Calculated properties

Within HSE06 ΔSCF on r2SCAN+rVV10 geometries, a C atom (bonded to 3 H and C) of intact adsorbed SiMe3(OEt) on amorphous Al<sub>2</sub>O<sub>3</sub> with a surface OH density of 7.2 nm⁻² (coverage = 0.90/nm2) (remark: its lab check passed, but had no case like this; one small patch, and a learned potential made the glass; the surface is metastable, as it has a lower form) is found to have a C 1s binding energy (referenced to the vacuum level of the adsorbate-free surface, calibrated to one measured line) of 290.54 eV. A Cu vacancy (V<sub>Cu</sub>) in Cu-Al compound CuAl in C2/m, no. 12 (Wyckoff multiplicity 4, site symmetry m, lowest such form found, β = 125°) was studied in r2SCAN + dilute-defect thermodynamics (remark: this method missed its lab check on diffusion in compounds), where its effective formation energy at 300 °C in the stoichiometric crystal equals 0.41 eV, its effective defect formation energy E<sub>f</sub>,eff from the local Arrhenius slope of concentration at 300 °C, off-stoichiometric with 0.2 at.% excess Al equals 0.15 eV and its effective defect formation energy E<sub>f</sub>,eff from the local Arrhenius slope of concentration at 300 °C, off-stoichiometric with 0.2 at.% excess Cu equals 0.63 eV. the gas-phase electron-impact dissociative ionization e + ReO<sub>2</sub>Cl<sub>3</sub> → ReO<sub>2</sub>Cl<sub>2</sub>⁺ + Cl + 2e was studied in B2GP-PLYP-D3(BJ)//ωB97X-D3(BJ) (remark: not checked against measurements), where its thermodynamic threshold energy at 0 K equals 10.73 eV. Within RPBE//r2SCAN+rVV10, the reaction Al* + F* + HCOOH(g) → Al(HCOO)* + HF(g) at the added Al atom (originally bonded to 5 F) on α-AlF<sub>3</sub>(01-12) with one extra AlF<sub>3</sub> formula unit (A = 1.92 nm² per surface cell) (remark: not checked against measurements; a state may be metastable) is found to have a reaction energy of ligand uptake of 0.13 eV. Within rev-vdW-DF2//r2SCAN+rVV10, hydroxylated anatase TiO<sub>2</sub>(001) (4.7 terminal OH per nm²) with adsorbed WOCl<sub>4</sub> (molecular adsorption, coverage 0.78 nm⁻²) (remark: not checked against measurements; the real surface's reconstruction is left out) is found to have a binding energy to the surface (negative if bound) of -0.81 eV. Within HSE06 on r2SCAN+rVV10 geometries, phosphorus-doped 2H-MoS<sub>2</sub> (P63/mmc) at a doping level of 7.7×10²⁰ atoms/cm³ (2.08% S-site substitution) (bulk layered material, ordered neutral dopants, lattice constants fixed at pristine r2SCAN+rVV10 values, SOC neglected) (remark: this method missed its lab check) is found to have a theoretical doping-induced band gap change between the host-like band edges of -0.148 eV. Within r2SCAN meta-GGA, wurtzite-type GaN with magnesium substituted on 12.5% and germanium on 12.5% of the cation sites (fully relaxed Ga<sub>36</sub>Mg<sub>6</sub>Ge<sub>6</sub>N<sub>48</sub> supercell, one special quasi-random structure) (remark: not checked against measurements) is found to have a thickness-extensional coupling factor squared, k_t² of 1.8 %. A Zn atom (neighbours O at 1.96, 1.97 and 2.01 Å; H at 1.75 Å; nearest metal Zn at 2.74 Å; 1.75 Å from the defect) at an O vacancy holding one H (charge +1; as H on metal; the missing O was bonded to 1 In and 3 Zn; nearest metals Zn at 1.9 Å, Zn at 2.0 Å, Zn at 2.2 Å, In at 2.4 Å and Zn at 3.0 Å) in non-crystalline In-Zn oxide of metal composition In:Zn = 1:1 was studied in r2SCAN ΔSCF (remark: not checked against measurements; a learned potential made the glass; without the cell's charged background, about 0.2 eV higher per unit of positive charge), where its Zn 2p core-level binding energy shift relative to the Zn average in the defect-free film equals 0.46 eV. dissociative electron ionisation of an isolated ZnH(SiH<sub>3</sub>) molecule giving neutral Zn(SiH<sub>3</sub>), H⁺ and 2 outgoing electrons was studied in PBE0-D3(BJ)//ωB97X-D3(BJ) (remark: not checked against measurements), where its thermodynamic threshold energy at 0 K equals 16.71 eV. Within rev-vdW-DF2, SiCl<sub>2</sub>OC(CH<sub>3</sub>)(CHC(CH<sub>3</sub>)(O)) on the Si-terminated PtSi(011) surface (b < a < c) (remark: some starts fell apart, so it may be short-lived) is found to have a net Bader charge of the adsorbate of -1.41 e, a ΔWF on adsorption, 1.58 nm² per adsorbate of -0.01 eV and a top harmonic vibrational frequency of the adsorbed species of 3082 1/cm. the gas-phase reaction Cu(iPr-amd) → CuH + CH3CH(CH3)NC(CH3)NC(CH3)CH3 (iPr-amd: N,N'-diisopropylacetamidinate) was studied in r2SCAN+rVV10//PBE0-D3(BJ) (remark: not checked against measurements), where its molar enthalpy of reaction at 298 K equals 130.7 kJ/mol. An O atom (bonded to 4 Al at 1.78 to 2.07 Å; 4.9 Å into the amorphous Al2O3 from the interface at the Ga face (0001) of Al0.25Ga0.75N) in a stack of Al<sub>2</sub>O<sub>3</sub> film on the Al<sub>0.25</sub>Ga<sub>0.75</sub>N(0001) substrate was studied in PBEsol ΔSCF on HSE06 geometries (remark: atoms' shifts narrowly missed their lab check; one small model of the interface; the glass has partly ordered), where its O 1s CLS vs. mean BE inside a-Al<sub>2</sub>O<sub>3</sub> equals -0.07 eV, its initial-state O 1s CLS (vs. a-Al<sub>2</sub>O<sub>3</sub> interior average) equals -0.10 eV and its final-state contribution to the O 1s core-level shift relative to the mean line inside the amorphous Al<sub>2</sub>O<sub>3</sub> equals 0.03 eV. the gas-phase reaction InH3(OH2) → InH3 + H2O was studied in r2SCAN-D4//PBE0-D3(BJ) (remark: this method missed its lab check), where its enthalpy of bond dissociation at 298 K equals 47.9 kJ/mol. Within HSE06 hybrid DFT, the P-H pair (P<sub>Si</sub>–H<sub>i</sub>) in zinc-blende SiGe in F-43m, no. 216 (an ordered alloy, charge +1, spin 1/2, about C3v symmetry, nucleus: Ge with 4 Si at 2.39 to 2.40 Å, 8.27 Å from the atom with the most spin, mean of 3 alike) (remark: this charge is never the stable one; the isotropic part lacks core polarization) is found to have a ⁷³Ge principal hyperfine coupling constant of smallest magnitude of -5.44 MHz, an intermediate-magnitude principal value of the ⁷³Ge hyperfine tensor of -5.51 MHz and a ⁷³Ge principal hyperfine coupling constant (largest in magnitude) of -6.25 MHz. c-CH<sub>2</sub>CH<sub>2</sub>CH<sub>2</sub>CH<sub>2</sub>CH<sub>2</sub> on Al<sub>3</sub>Sc(111) with mixed Al/Sc termination was studied in optB88-vdW//rev-vdW-DF2 (remark: the same calculation in rev-vdW-DF2 missed its lab check on binding energies), where its Gibbs adsorption energy within the harmonic approximation at 200 °C and 10 Pa equals 0.67 eV, its Gibbs adsorption energy within the harmonic approximation at 300 °C and 10 Pa equals 0.91 eV and its Gibbs adsorption energy within the harmonic approximation at 400 °C and 10 Pa equals 1.15 eV. Within r2SCAN meta-GGA, a Ga atom (neighbours O at 1.89, 1.89 and 1.91 Å; nearest metal Ga at 2.78 Å; 1.73 Å from the defect) with the most spin in its sphere at an O vacancy (charge +1; the missing O was bonded to 2 Ga and 1 Zn; nearest metals Zn at 1.6 Å, Ga at 1.7 Å, Ga at 2.7 Å, Ga at 3.2 Å and Ga at 3.5 Å) in non-crystalline Ga-Zn oxide of metal composition Ga:Zn = 2:1 (remark: not checked against measurements; a learned potential made the glass; this method's Ga and In couplings were 30 to 70% too small in two measured radicals; the isotropic part lacks core polarization; this form is never the stable one in HSE06) is found to have a ⁶⁹Ga isotropic hyperfine coupling constant of 2321 MHz, a ⁶⁹Ga principal hyperfine coupling (smallest in magnitude) of 2244 MHz, a principal ⁶⁹Ga HFCC (middle in magnitude) of 2246 MHz and a principal value of A(⁶⁹Ga) with the largest magnitude of 2473 MHz. Within binary-encounter-Bethe (BEB) theory on Hartree-Fock orbitals with an ωB97M-V threshold, gaseous PBr2 (name: phosphorus dibromide) (remark: not checked against measurements) is found to have a σ<sub>ion</sub> (total, electron impact, 70 eV) of 11.2 Å², a σ<sub>ion</sub> (total, electron impact, 100 eV) of 10.4 Å², a σ<sub>ion</sub> (total, electron impact, 200 eV) of 7.73 Å², a σ<sub>ion</sub> (total, electron impact, 500 eV) of 4.30 Å² and a σ<sub>ion</sub> (total, electron impact, 1000 eV) of 2.55 Å². Within r2SCAN-D4//ωB97X-D3(BJ), an intermediate of the gas-phase ligand exchange Ni(CH2CHCH2)Cp + AlH3 → NiH(CH2CHCH2) + AlH2Cp (on the singlet surface, new bonds made with the old ones still present) (remark: not checked against measurements) is found to have a 298 K enthalpy referenced to the isolated reactants of -89.1 kJ/mol. H abstraction from SiH<sub>2</sub>OC(CH<sub>3</sub>)(CHC(CH<sub>3</sub>)(O))* by the Ru/Si-terminated CsCl-type RuSi(110) surface to give SiHOC(CH<sub>3</sub>)(CHC(CH<sub>3</sub>)(O))* and H* was studied in optB88-vdW//rev-vdW-DF2 (remark: the same calculation in rev-vdW-DF2 missed its lab check), where its activation barrier relative to the adsorbed reactant equals 0.48 eV. An ordered monolayer of the thiol C7H8S (R-SH → RS* + ½ H2, R = benzyl) on bare (111)-oriented gold surface (2-molecule cell, 3.92 molecules/nm²) was studied in r2SCAN+rVV10 on rev-vdW-DF2 geometries (remark: not checked against measurements; without the herringbone reconstruction), where its Φ<sub>bare</sub> equals 5.30 eV. Within LAK on r2SCAN geometries, an O atom (bonded to 2 In, 1 Ga and 1 Zn; to 2 In and 1 Ga without the defect; 3.73 Å from the defect) at an O vacancy holding one H (charge +1; as H on metal; the missing O was bonded to 1 In and 2 Zn; nearest metals Zn at 1.8 Å, In at 2.2 Å, Zn at 2.3 Å, In at 2.8 Å and Ga at 3.1 Å) in amorphous InGaZnO<sub>4</sub> generated with a cooling rate of 270 K/ps (remark: such values missed their lab check; a learned potential made the glass; includes a lasting rearrangement of the glass) is found to have a nuclear quadrupole coupling constant C_Q of ¹⁷O of 4.84 MHz. The reaction Al* + 3 F* + SiH4(g) → Al vacancy + AlHF2(g) + SiH3F(g) at a top Al atom (originally bonded to 4 F and 2 O) on amorphous AlOF (in a rebuilt form of the surface, 1.39 nm² cell) was studied in HSE06-D3(BJ)//r2SCAN+rVV10 (remark: r2SCAN+rVV10 missed its lab check on which materials etch; one site of one small amorphous model), where its overall reaction energy per atom removed equals 5.72 eV. An O atom (bonded to 3 Ga; 2.60 Å from the defect) at an O vacancy holding one H (charge +1; as H on metal; the missing O was bonded to 3 Ga; nearest metals Ga at 1.8 Å, Ga at 2.2 Å, Ga at 2.3 Å, Ga at 2.8 Å and Ga at 3.4 Å) in non-crystalline In-Ga oxide of metal composition In:Ga = 1:5 was studied in r2SCAN meta-GGA (remark: such values missed their lab check; a learned potential made the glass), where its nuclear quadrupole coupling constant C_Q of ¹⁷O equals 3.83 MHz and its EFG asymmetry parameter η equals 0.77. the aqueous equilibrium [WO2(C2H4NO2)(OH)2]⁻ ⇌ [WO3(C2H4NO2)(OH)]²⁻ + H⁺ (ligand, in any protonation state: glycinate) was studied in DLPNO-CCSD(T)/CBS//B3LYP-D4 plus ωB97M-V/SMD solvation with no outer waters and a literature proton hydration energy (remark: the same calculation in ωB97M-V/SMD missed its lab check; the method's mean absolute error on like measurements is 4.4 log units), where its acidity constant pK_a at 25 °C equals 13.9. Within RPBE//rev-vdW-DF2, CH<sub>2</sub>CHCCH<sub>2</sub> on Rh(111) (remark: the same calculation in rev-vdW-DF2 missed its lab check) is found to have a formation energy (reference species: CH<sub>4</sub>(g), H<sub>2</sub>(g)) of 4.55 eV. Ga on C's site in 3C-SiC in F-43m (charge +2, 3 unpaired electrons, no free-carrier scattering) was studied in PBEsol (partly with r2SCAN force constants) + T-matrix and Boltzmann transport (remark: the same calculation in r2SCAN missed its lab check on dopants that give free carriers; the defect's scattering is probably a little low; leaves out scattering by the defect's spin or reorientation; may not be converged in the phonon mesh; from a small supercell, whose images affect the defect strongly), where its lattice thermal conductivity (LTC) with 1 × 10^17 defects/cm^3 at T = 300 K equals 479 W/mK, its 300 K lattice thermal conductivity at a defect density of 1E18 cm-3 equals 454 W/mK, its lattice thermal conductivity at 300 K for a defect concentration of 1 × 10¹⁹ cm⁻³ equals 363 W/mK and its phononic thermal conductivity at 300 K with 1 × 10²⁰ defects per cubic centimeter equals 189 W/mK. tellurium-doped tetragonal-phase Hf<sub>0.5</sub>Zr<sub>0.5</sub>O<sub>2</sub> (P42/nmc), doping level 3.12% of cation sites (fully relaxed Zr<sub>16</sub>Hf<sub>15</sub>TeO<sub>64</sub> supercell, one special quasi-random structure) was studied in HSE06 hybrid DFT (remark: not checked against measurements; the tetragonal cell is distorted, and is tetragonal only on average), where its shortest pseudocubic lattice parameter equals 5.090 Å, its intermediate pseudocubic lattice constant equals 5.105 Å and its longest pseudocubic lattice parameter equals 5.224 Å. Sc-doped tetragonal (P42/nmc) ZrO<sub>2</sub> with Sc on 6.25% of cation sites and compensating vacancies on 1.56% of O sites (polar-phase (001) in-plane lattice, ε<sub>∥</sub> = -2%, this phase in its lowest-energy epitaxial orientation, single quasirandom Zr<sub>30</sub>Sc<sub>2</sub>O<sub>63</sub> supercell) was studied in r2SCAN+rVV10, where its Sc effective coordination number equals 6.3, its mean bond length around Sc equals 2.136 Å, its Zr effective coordination number equals 6.9, its mean bond length around Zr equals 2.151 Å, its O effective coordination number equals 3.5 and its mean bond length around O equals 2.150 Å. Within r2SCAN+rVV10, a coherently strained Co film on bare MgO(100) (2 ML film) is found to have a work function, φ of 3.76 eV, a shortest distance between the first layer and substrate O atoms of 2.09 Å, a Bader atomic charge averaged over the first layer of 0.00 e, a layer-resolved Hirshfeld spin moment per atom of the top layer, absolute value of 2.05 μB and a surface d-band center vs. E<sub>F</sub>, top layer of -1.96 eV. Within transition-state theory on RPBE//r2SCAN+rVV10, the etch step (*N)2(*NH)Si(NH2) + HF(g) → (*N)2SiF(NH2)···*NH2 (HF adding across the Si-N back bond (to *NH)) on amorphous Si3N4 with 4.3 NH2 and 4.3 NH per nm² (at the Si that starts bonded to N at 1.71, N at 1.71, N at 1.81 and N at 1.85 Å, 1.16 nm² cell) (remark: r2SCAN+rVV10 missed its lab check on barriers; a lower path may exist; its edge-sharing tetrahedra may be unusually reactive; one patch of a glass that a learned potential made; one site of one small amorphous model; the surface is metastable, as it has a lower form) is found to have a log10(r/s⁻¹) for barrier crossing per vacant site from the gas at 1 Torr and 250 °C of -9.1, a log10(r/s⁻¹) for barrier crossing per vacant site from the gas at 1 Torr and 600 °C of -4.6, a decadic logarithm of the barrier-crossing rate constant in s⁻¹ from the adsorbed state at 25 °C of -16.8, a decadic logarithm of the barrier-crossing rate constant in s⁻¹ from the adsorbed state at 250 °C of -4.4 and a decadic logarithm of the barrier-crossing rate constant in s⁻¹ from the adsorbed state at 600 °C of 2.2. the gas-phase dissociative electron attachment e⁻ + GaMe(NEt2) → GaMe + NEt2⁻ was studied in ωB97M-V//ωB97X-D3(BJ) (remark: not checked against measurements), where its thermodynamic threshold energy at 0 K equals 0.76 eV. Within optB88-vdW//rev-vdW-DF2, IrF<sub>6</sub> adsorbed on the Al/Ir termination of IrAl(110) (remark: the same calculation in rev-vdW-DF2 missed its lab check on binding energies; the surface itself rearranges; some starts fell apart, so it may be short-lived) is found to have a Gibbs adsorption energy within the harmonic approximation at 200 °C and 10 Pa of -3.40 eV, a Gibbs adsorption energy within the harmonic approximation at 300 °C and 10 Pa of -3.14 eV and a Gibbs adsorption energy within the harmonic approximation at 400 °C and 10 Pa of -2.88 eV.